According to r2SCAN+D3(BJ), TiPt3SSe7 (space group Pm) has a lattice constant a of 6.246 Å, a lattice constant b of 3.652 Å, a unit-cell parameter c of 11.25 Å, a mass per unit volume of 7.879 g cm⁻³, a mean nearest-neighbor separation of 2.467 Å and a β angle of the conventional unit cell of 90.40 degrees.
According to PET-OMat-S (machine-learned potential), AgIn4 (space group I4/mmm) (remark: doubtful: it relaxed to a cell whose proportions differ from the given one's by over 8%) has a compression modulus of 37 GPa.
At the SevenNet-0 (machine-learned potential) level, NbCo2Ni (space group P4/mmm, #123) shows a cell volume per atom of 12.3 Å³ per atom.
According to r2SCAN meta-GGA, ordered Ge0.375Si0.625 (space group Cm, #8) has a minimum first-shell coordination distance d_min of Ge of 2.384 Å and a largest Ge–ligand distance in the first coordination shell of 2.444 Å.